Calculated properties

When a neutral hydrogen interstitial defect in BiSnInAu3 (R3) (24-atom cell, chemical potentials of the pure elements) is calculated with r2SCAN (remark: doubtful: it includes the strain energy of another functional's geometry), the formation energy is 0.80 eV.